Relaxed structures from a DFT study of these cases:
- perovskite SrTiO3 with 4 Ca for Sr and 4 Zr for Ti in 8 formula units; one quasi-random cell, stress-free
- perovskite CaZrO3; stress-free

They can include metastable forms, forms that only their symmetry keeps from distorting, and reference structures, such as a clean host or a free molecule. Many lattices were held, and may come from another functional. Learned potentials proposed many of the starting structures, and made any amorphous part.

A crystal, started in the perovskite structure (4 Ca, 24 O, 4 Sr, 4 Ti and 4 Zr atoms), relaxed in PBEsol with the lattice free:
40
Lattice="7.9269 -0.0465 0.0007 -0.0464 7.9187 0.0005 0.0007 0.0005 7.8769" pbc="T T T"
Ca 3.75 0.14 0.024
Sr 7.91 0.106 0.034
Sr 7.775 3.964 0.018
Ca 3.762 4.051 0.017
O 6.389 6.126 0.011
O 5.79 1.487 0.065
O 3.928 6.266 1.487
O 5.6 3.821 1.557
O 1.774 0.078 1.778
O 0.078 2.25 1.79
Ti 5.811 1.927 1.967
Ti 1.9 2.003 1.996
Zr 1.967 5.908 1.973
Zr 5.888 5.87 1.994
O 2.395 3.893 2.133
O 4.001 1.674 2.185
O 6.232 0.006 2.35
O -0.028 5.525 2.388
O 1.797 1.932 3.915
O 6.099 2.416 3.873
Ca 3.938 3.622 3.92
O 5.297 5.526 3.946
Ca 0.174 3.774 3.98
O 2.195 6.203 4.008
Sr 0.149 7.848 3.977
Sr 3.999 7.824 3.959
O 0.012 5.594 5.534
O 6.162 7.876 5.518
O 3.896 1.726 5.641
O 2.326 3.997 5.706
Zr 5.931 1.959 5.903
Ti 1.999 5.808 5.898
Zr 5.886 5.867 5.906
Ti 1.999 1.916 5.964
O 0.073 2.309 6.049
O 1.733 0.093 6.094
O 3.833 6.284 6.314
O 5.54 3.904 6.398
O 1.627 5.71 7.809
O 2.27 2.16 7.857

A crystal, started in the perovskite structure (4 Ca, 24 O, 4 Sr, 4 Ti and 4 Zr atoms), relaxed in r2SCAN+rVV10 with the lattice free:
40
Lattice="7.9423 -0.0383 -0.0001 -0.0383 7.9284 0 -0.0001 -0.0001 7.8946" pbc="T T T"
Ca 3.769 0.148 0.016
Sr 7.939 0.105 0.03
Ca 3.774 4.045 0.01
Sr 7.807 3.967 0.015
O 6.403 6.142 0.007
O 5.821 1.505 0.067
O 3.94 6.277 1.491
O 5.618 3.83 1.559
O 1.778 0.081 1.807
O 0.084 2.257 1.826
Ti 5.825 1.937 1.971
Ti 1.913 2.008 1.993
Zr 1.978 5.918 1.976
Zr 5.903 5.883 1.992
O 2.399 3.898 2.126
O 4.008 1.681 2.166
O 6.238 0.018 2.349
O -0.022 5.541 2.388
O 1.833 1.944 3.932
O 6.089 2.42 3.881
Ca 3.936 3.649 3.937
Ca 0.169 3.78 3.978
O 5.322 5.541 3.951
O 2.218 6.179 4.018
Sr 3.999 7.848 3.965
Sr 0.153 7.869 3.978
O 0.022 5.6 5.546
O 6.18 7.892 5.53
O 3.903 1.722 5.695
O 2.335 4.001 5.747
Zr 5.944 1.966 5.918
Ti 2.005 5.821 5.914
Zr 5.902 5.882 5.918
Ti 2.001 1.918 5.966
O 0.076 2.307 6.044
O 1.738 0.09 6.09
O 3.846 6.291 6.326
O 5.555 3.915 6.399
O 1.629 5.739 7.827
O 2.243 2.151 7.881

A crystal, started in the perovskite structure (4 Ca, 24 O, 4 Sr, 4 Ti and 4 Zr atoms), relaxed in LDA with the lattice free:
40
Lattice="7.8516 -0.0499 -0.0002 -0.0498 7.8402 0.0014 -0.0002 0.0013 7.8016" pbc="T T T"
Sr 7.841 0.108 0.029
Ca 3.707 0.154 0.014
Sr 7.693 3.918 0.02
Ca 3.705 4.037 0.009
O 6.346 6.063 0.009
O 5.739 1.452 0.068
O 3.886 6.209 1.446
O 5.533 3.777 1.524
O 1.753 0.078 1.759
O 0.067 2.23 1.787
Ti 5.768 1.908 1.948
Ti 1.899 1.986 1.957
Zr 5.826 5.805 1.974
Zr 1.944 5.852 1.957
O 2.379 3.853 2.129
O 3.953 1.653 2.167
O 6.172 0.005 2.34
O -0.033 5.456 2.379
O 6.037 2.408 3.836
O 1.787 1.909 3.89
Ca 3.897 3.569 3.885
Ca 0.186 3.723 3.936
O 5.213 5.461 3.906
Sr 3.965 7.748 3.918
Sr 0.153 7.773 3.934
O 2.172 6.155 3.974
O 6.108 7.794 5.449
O 0.012 5.525 5.47
O 3.858 1.69 5.596
O 2.311 3.949 5.652
Zr 5.876 1.938 5.85
Ti 1.969 5.764 5.844
Zr 5.824 5.803 5.847
Ti 1.98 1.906 5.887
O 1.714 0.08 6.044
O 0.075 2.292 5.994
O 3.793 6.226 6.268
O 5.47 3.861 6.355
O 1.598 5.644 7.736
O 2.242 2.148 7.794
